Mo [Im-3m], ordered alloy with Ge on 1 of 16 Mo sites, neutral Mo15Ge cell of symmetry Pm-3m, in tension along [100], other stresses relaxed; PBEsol; true tensile stress σ at ε = 1% 3.25 GPa; true tensile stress σ at ε = 2.5% 7.75 GPa; true tensile stress σ at ε = 5% 14.3 GPa; true tensile stress σ at ε = 7.5% 19.3 GPa; true tensile stress σ at ε = 10% 22.9 GPa; true tensile stress σ at ε = 12.5% 24.4 GPa
ordered Mg0.5Zn0.5O [Pmc21], rhodium at the magnesium position, ordered alloy; HSE06; highest stable charge state 3 e; lower end of the stable charge-state range 0.00 e
Ga-Zn-O in the amorphous phase (Ga:Zn at. ratio 1:1), O atom (bonded to 1 Ga and 2 Zn; 3.08 Å from the defect) at interstitial H (charge -1; as a hydroxyl; nearest metals Zn at 2.4 Å, Zn at 2.5 Å, Ga at 2.6 Å, Zn at 2.7 Å and Ga at 2.9 Å); r2SCAN (remark: not checked against measurements; a learned potential made the glass; metals trap two of the electrons; without the cell's charged background, about 0.2 eV higher per unit of positive charge; with the core hole its sign may differ); initial-state O 1s core-level shift (CLS) from the mean O binding energy in the defect-free film -0.54 eV; defect-induced initial-state shift in the O 1s binding energy of the same atom 0.05 eV
bare Ru(0001), band of the skeletal bend at C bonded to O, two Ru and W (the 2nd highest in wavenumber of 3 such; one mode per cell) at the reacting site before the step W(CO)5* → W(CO)4* + CO* (earlier: W(CO)6 dissociates at its bond to CO), 1.0 nm² cell; r2SCAN+rVV10; fraction of the band's vibrational character from the assigned motion 30 %